| compound | space group | case | experiment | functional | result |
|---|---|---|---|---|---|
| berlinite aluminum phosphate | - | under 15 GPa | AlPO4 (berlinite (trigonal), P3121) at ambient pressure: a = 4.942 Å; AlPO4 (trigonal, P3121) at ambient pressure: density = 2.56 g/cm³ (single crystal, 298 K) | PBE | lattice constant a 4.526 Å; lattice constant c 10.60 Å; density 3.231 g/cm³; mean distance to the nearest neighbour 1.574 Å; shortest distance from O to its first shell of neighbours 1.540 Å; longest distance from O to its first shell of neighbours 1.543 Å |
| Hf2GeSiO8 | P3m1 | - | - | LDA | calculated smallest direct gap 3.701 eV |
| VSnSSe3 | P3m1 | - | - | TPSS | density of states within about 0.2 eV of the Fermi level 0.551 states/eV per atom; spin polarisation near the Fermi level 69.91 %; largest spin moment on one atom 1.327 μB |
| cubic CLuRu3 | Pm-3m, cubic | under biaxial strain of -2.4% in the (110) plane | - | PBEsol | density of states within about 0.2 eV of the Fermi level 0.714 states/eV per atom; energy relative to the unstrained cell 25.49 meV/atom; mean in-plane stress, positive in tension -12.67 GPa |
| monoclinic ordered Y3Al0.5Ga0.5N4 | C2/m, monoclinic | keeping the Y6ScGaN8 lattice | - | PBE | mean distance to the nearest neighbour 2.360 Å; mean distance from the Al site to its 6 nearest neighbours 2.264 Å |
| LaMn3Si2 | P6/mmm | spins ferromagnetic | - | PBEsol | lattice constant a 5.329 Å; lattice constant c 3.678 Å; density 6.607 g/cm³; mean distance to the nearest neighbour 2.511 Å |
| molybdenum disulfide (MoS2) | - | two-dimensional structure, uniaxial strain of +1.5% in the sheet plane, transverse to the shortest primitive vector, no Poisson relaxation | - | non-SCC DFTB+LJ (tight binding) | energy relative to the unstrained cell 3.376 meV/atom; uniaxial stress, positive in tension 2.308 N/m |
| BaSc2TiO6 | R32 | - | - | HSE06 | calculated smallest direct gap 3.493 eV |
| LaBiAl2O6 | Imm2 | - | - | MACE-MPA-0 (machine-learned potential) | lowest optical phonon at the zone centre (negative if imaginary) -72.82 cm⁻¹ |
| aluminum arsenide (AlAs) | - | under biaxial strain of -1% in the (001) plane | unstrained AlAs (F-43m): electron mass = 0.71 m_e (low temperature) | PBEsol | mean electron mass 0.31 electron masses |
| tetragonal BrI2PbTl | P4/mmm, tetragonal | - | - | PBEsol | calculated band gap 1.08 eV |
| monoclinic ordered InSe0.5S0.5 | P2/m, monoclinic | - | - | PBE+D3(BJ) | calculated band gap 0.51 eV |